Simulation summary

Calculations on monoclinic AgMnO8P2 (P2_1/c, monoclinic) with r2SCAN+U yield an E_form of -1.92 eV atom⁻¹.

Calculations on monoclinic Ge2Te3 (C2, monoclinic) with HSE06+D3 yield an E_form of 0.00 eV atom⁻¹.

With r2SCAN, we obtain for rhombohedral Pd3Rh2 (R-3m, rhombohedral) an E_form of 0.03 eV atom⁻¹.

Calculations on rhombohedral O12Pu6U (R-3, rhombohedral) with r2SCAN yield an E_form of -3.57 eV atom⁻¹.

Calculations on monoclinic NaO4V2 (C2/c, monoclinic) with r2SCAN+U yield an E_form of -2.40 eV atom⁻¹.

With r2SCAN, we obtain for SbO2F (Cc) an E_form of -1.70 eV atom⁻¹.

Calculations on orthorhombic Ca3In2O6 (Pmc2_1, orthorhombic) with r2SCAN yield an E_form of -2.58 eV atom⁻¹.

Calculations on cubic Ca6O8Ti (Fm-3m, cubic) with r2SCAN+rVV10 yield an E_form of -3.35 eV atom⁻¹.

Calculations on orthorhombic FeO5SbSr (Pbam, orthorhombic) with r2SCAN yield an E_form of -2.06 eV atom⁻¹.

Calculations on orthorhombic P4Sr3 (Fdd2, orthorhombic) with r2SCAN yield an E_form of -1.15 eV atom⁻¹.

Calculations on HgIn2GeAs4 (I-42m) with r2SCAN+rVV10 yield an E_form of -0.17 eV atom⁻¹.

With r2SCAN, we obtain for Nb4W2Mo3 (P-3m1) an E_form of -0.09 eV atom⁻¹.

Calculations on monoclinic CdS3Zn2 (Cc, monoclinic) with r2SCAN yield an E_form of -0.91 eV atom⁻¹.

With r2SCAN, we obtain for cubic calcium fluorotitanate (Fm-3m, cubic) an E_form of -3.93 eV atom⁻¹.

Calculations on orthorhombic Co5MgSc12 (Immm, orthorhombic) with r2SCAN yield an E_form of -0.14 eV atom⁻¹.

With r2SCAN, we obtain for orthorhombic Ca3PbSe4 (Pmmm, orthorhombic) an E_form of -1.90 eV atom⁻¹.

With r2SCAN, we obtain for tetragonal Al4Au4Ba (I4/m, tetragonal) an E_form of -0.64 eV atom⁻¹.

Calculations on hexagonal AgBiSr (P6_3/mmc, hexagonal) with PBEsol yield an E_form of -0.62 eV atom⁻¹.

Calculations on Mn3Ir (P63/mmc) with r2SCAN yield an E_form of -0.34 eV atom⁻¹.

With r2SCAN, we obtain for rhombohedral Cr3Mg2ScSe8 (R-3m, rhombohedral) an E_form of -1.21 eV atom⁻¹.

Calculations on ZrCoGa (P-62m) with r2SCAN yield an E_form of -0.53 eV atom⁻¹.

With r2SCAN+rVV10, we obtain for tetragonal C5Hf4Zr (I4/m, tetragonal) an E_form of -1.11 eV atom⁻¹.

With r2SCAN, we obtain for orthorhombic EuIn2Rh (Cmcm, orthorhombic) an E_form of -0.66 eV atom⁻¹.

With r2SCAN, we obtain for NaGdTi2O6 (Pmn21) an E_form of -3.29 eV atom⁻¹.